Computed values

PBEsol+DMFT gives Zn replacing Mn in YMnGe (space group Pnma) (1 in 8) a largest lasting moment of a d shell in the paramagnet of 3.223 μB and a largest instantaneous moment of a d shell of 3.439 μB.
PBEsol+DMFT gives GdNi₂O₄ (space group I4₁/a) a largest lasting moment of a d shell in the paramagnet of 0.566 μB and a largest instantaneous moment of a d shell of 1.252 μB.
PBEsol+DMFT predicts that a neutral Co vacancy defect (6-fold site) in NbCo₅ (space group F4̄3m) (24-atom cell) has a largest lasting moment of a d shell in the paramagnet of 1.334 μB and a largest instantaneous moment of a d shell of 1.760 μB.
PBEsol+DMFT predicts that InCoSb (space group F4̄3m) has a largest lasting moment of a d shell in the paramagnet of 0.177 μB and a largest instantaneous moment of a d shell of 1.347 μB.
PBEsol+DMFT predicts that a thin (100)-oriented layer of TaSiP (about 8 Å thick (on the ordered crystal's own axes), with V for the outermost Ta) has a largest lasting moment of a d shell in the paramagnet of 0.595 μB, a largest instantaneous moment of a d shell of 1.982 μB and a mass enhancement of the quasiparticles of 1.383.
PBEsol+DMFT gives the (001) surface of W₂Cr (space group I4/mmm) (13.7 Å film) a largest lasting moment of a d shell in the paramagnet of 0.129 μB, a largest instantaneous moment of a d shell of 1.843 μB and a mass enhancement of the quasiparticles of 1.058.
PBEsol+DMFT gives FeCo₅B₂ (space group P2₁) a largest lasting moment of a d shell in the paramagnet of 1.468 μB, a largest instantaneous moment of a d shell of 2.182 μB and a mass enhancement of the quasiparticles of 2.130.
PBEsol+DMFT gives a neutral Te-on-vanadium antisite defect (next to 3 Se and 3 Te) in Hf₃V₂Se₉Te (space group P3m1) (45-atom cell) a largest lasting moment of a d shell in the paramagnet of 1.466 μB and a largest instantaneous moment of a d shell of 2.262 μB.
PBEsol+DMFT gives a neutral Mo-on-Ir antisite defect in WMoRu₄Ir₂ (space group Amm2) (32-atom cell) a largest lasting moment of a d shell in the paramagnet of 0.173 μB and a largest instantaneous moment of a d shell of 1.771 μB.
PBEsol+DMFT predicts that the (110) surface of CoNiCuAl (space group F4̄3m) (6.0 Å film) has a largest lasting moment of a d shell in the paramagnet of 0.750 μB, a largest instantaneous moment of a d shell of 1.499 μB and a mass enhancement of the quasiparticles of 2.082.
PBEsol+DMFT gives Sn replacing vanadium in NiVO₄ (space group Imma) (1 in 6) a largest lasting moment of a d shell in the paramagnet of 1.006 μB and a largest instantaneous moment of a d shell of 1.419 μB.
PBEsol+DMFT gives ScHfCoZn (space group P4mm) a largest lasting moment of a d shell in the paramagnet of 0.346 μB and a largest instantaneous moment of a d shell of 1.449 μB.
PBEsol+DMFT predicts that Si substituting for Bi in Sc6MnBi2 (space group P-62m) (25% Si) has a largest lasting moment of a d shell in the paramagnet of 0.431 μB and a largest instantaneous moment of a d shell of 2.326 μB.
PBEsol+DMFT gives alpha-Cu3V2O8 (space group P-1) a largest lasting moment of a d shell in the paramagnet of 0.838 μB and a largest instantaneous moment of a d shell of 0.942 μB.
PBEsol+DMFT gives As substituting for Al in NiAl2O4 (space group Fd-3m) (25% As) a largest lasting moment of a d shell in the paramagnet of 1.916 μB and a largest instantaneous moment of a d shell of 1.939 μB.
PBEsol+DMFT predicts that Ti₂Ag (space group I4/mmm) has a largest lasting moment of a d shell in the paramagnet of 0.117 μB, a largest instantaneous moment of a d shell of 1.680 μB and a mass enhancement of the quasiparticles of 1.185.
PBEsol+DMFT gives N substituting for O (4-fold site) in RbFeS2O8 (space group P-3) (1 in 24) (remark: not the ground state) a largest lasting moment of a d shell in the paramagnet of 4.716 μB and a largest instantaneous moment of a d shell of 4.743 μB.
PBEsol+DMFT gives Ga replacing Mn in CaMn₂Bi₂ (space group P3̄m1) (1 in 12) a largest lasting moment of a d shell in the paramagnet of 4.763 μB and a largest instantaneous moment of a d shell of 4.789 μB.
PBEsol+DMFT gives SrPbCuO₃ (space group C2/c) a largest lasting moment of a d shell in the paramagnet of 0.103 μB, a largest instantaneous moment of a d shell of 0.702 μB and a mass enhancement of the quasiparticles of 1.265.
PBEsol+DMFT predicts that Co replacing Cr in CrPt₂Ni (space group P4/mmm) (1 in 8) has a largest lasting moment of a d shell in the paramagnet of 3.495 μB and a largest instantaneous moment of a d shell of 3.742 μB.
PBEsol+DMFT gives In replacing Mg in Ca₂MgNi₄Sb₃ (space group P4̄m2) (1 in 4) a largest lasting moment of a d shell in the paramagnet of 0.099 μB and a largest instantaneous moment of a d shell of 0.942 μB.
PBEsol+DMFT predicts that Li replacing Fe in L12 Fe₃Ga (1 in 24) has a largest lasting moment of a d shell in the paramagnet of 1.706 μB and a largest instantaneous moment of a d shell of 2.280 μB.
PBEsol+DMFT predicts that HfZr₂VTe₈ (space group P2/m) has a largest lasting moment of a d shell in the paramagnet of 1.896 μB and a largest instantaneous moment of a d shell of 2.452 μB.
PBEsol+DMFT gives Ti₂W₁₀AlCu₃ (space group Fmm2) a largest lasting moment of a d shell in the paramagnet of 0.172 μB, a largest instantaneous moment of a d shell of 1.600 μB and a mass enhancement of the quasiparticles of 1.037.
PBEsol+DMFT predicts that CoIn₄ (space group Pm3̄m) has a largest lasting moment of a d shell in the paramagnet of 0.155 μB, a largest instantaneous moment of a d shell of 1.348 μB and a mass enhancement of the quasiparticles of 1.204.
PBEsol+DMFT gives Fe₆NiGaN₂ (space group Fm3̄m) a largest lasting moment of a d shell in the paramagnet of 1.451 μB and a largest instantaneous moment of a d shell of 2.207 μB.
PBEsol+DMFT gives V substituting for Si in tetragonal SiS2 (space group I-42d) (1 in 8) a largest lasting moment of a d shell in the paramagnet of 1.140 μB and a largest instantaneous moment of a d shell of 1.855 μB.
PBEsol+DMFT predicts that Rh₂PtAl₄ (space group C2/m) has a largest lasting moment of a d shell in the paramagnet of 0.000 μB, a largest instantaneous moment of a d shell of 1.090 μB and a mass enhancement of the quasiparticles of 1.029.
PBEsol+DMFT gives the (001) surface of HfNi₂Te₃ (space group C2/m) (7.1 Å film) a largest lasting moment of a d shell in the paramagnet of 0.299 μB, a largest instantaneous moment of a d shell of 1.020 μB and a mass enhancement of the quasiparticles of 1.755.
PBEsol+DMFT predicts that manganese ditelluride (space group P3̄m1) has a largest lasting moment of a d shell in the paramagnet of 3.342 μB and a largest instantaneous moment of a d shell of 3.533 μB.
PBEsol+DMFT predicts that Se replacing B in CrB-type nickel monoboride (1 in 12) has a largest lasting moment of a d shell in the paramagnet of 0.060 μB and a largest instantaneous moment of a d shell of 1.060 μB.
PBEsol+DMFT gives Cs4CdNi3F12 (space group R-3m) a largest lasting moment of a d shell in the paramagnet of 1.933 μB and a largest instantaneous moment of a d shell of 1.950 μB.